At the r²SCAN+rVV10 level, C₈H₈INO₄S [P-1, #2] shows a C 2p electron count per atom (filled states) of 2.7, a barycentre of the filled part of the C 2p band referenced to the valence band edge Ev of -4.78 eV, a H 1s electron count per atom (filled states) of 0.6, a barycentre of the filled part of the H 1s band referenced to the valence band edge Ev of -5.88 eV, an O 2p electron count per atom (filled states) of 4.7 and a barycentre of the filled part of the O 2p band referenced to the valence band edge Ev of -3.81 eV. According to r²SCAN+U, Ni₃CdCs₄F₁₂ [R-3m, #166] has a Cs 5p electron count per atom (filled states) of 6.0, a barycentre of the filled part of the Cs 5p band referenced to the valence band edge Ev of -5.30 eV, a Cd 4d electron count per atom (filled states) of 10, a barycentre of the filled part of the Cd 4d band referenced to the valence band edge Ev of -5.75 eV, a Ni 3d electron count per atom (filled states) of 8.2 and a barycentre of the filled part of the Ni 3d band referenced to the valence band edge Ev of -1.61 eV.